Computed values

hafnium zirconium oxide HfZrO4 (space group Pc), complex formed by a C substitutional on O and a La substitutional on Hf (C_O–La_Hf), polar orthorhombic phase, Hf and Zr in alternate (001) planes, charge +1, on the O site with 2 Hf at 2.12 to 2.24 Å and 2 Zr at 2.15 to 2.26 Å, atom: Zr with 6 O at 2.04 to 2.22 Å and 1 C at 2.36 Å, 2.4 Å from the defect by PBEsol ΔSCF on r2SCAN geometries (remark: such values missed their lab check, which had only other elements) => Zr 3d BE shift vs. pristine crystal -0.46 eV
amorphous In-Ga-Zn oxide (In:Ga:Zn = 2:1:2), Ga atom (bonded to 4 O; 3.25 Å from the defect) at an O vacancy (charge +2; the missing O was bonded to 2 In and 1 Ga; nearest metals Ga at 2.0 Å, In at 2.2 Å, In at 2.5 Å, Ga at 3.3 Å and Zn at 3.6 Å) by HSE06 on r2SCAN geometries (remark: such values missed their lab check; a learned potential made the glass; includes a lasting rearrangement of the glass) => quadrupole interaction constant C_Q of the ⁷¹Ga nucleus 32.5 MHz
reactant complex of the gas-phase abstraction Mo(PhMe)2 + OH → Mo(cyclo[C(CH2)CHCHCHCHCH])(PhMe) + H2O, 2S+1 = 2 by ωB97X-D3(BJ) => molar entropy at 298 K and 1 bar referenced to the isolated reactants -140.4 J/(mol K), H–O bond length (additional bond between the reactants) 1.81 angstrom, MBO of the extra H–O bond between the two reactants 0.15, Hirshfeld charge of the first reactant fragment 0.49 e, integrated spin density on the atoms of reactant 1 1.00
alpha-quartz SiO2, complex formed by a F substitutional on O and a Hf substitutional on Si (F_O–Hf_Si), N↑ − N↓ equivalent to 0 μB at q = +1 and 1 μB at q = 0, higher-lying local minimum at q = +1 by HISS (remark: it has rearranged away from the named sites; one charge is never the lowest (negative U); the carrier changes its orbital on the way; one vibration describes it poorly; other motions may carry the capture; such barriers missed their lab check, and real ones can be far lower) => ΔEb for e⁻ capture (Marcus), initial charge state +1 0.02 eV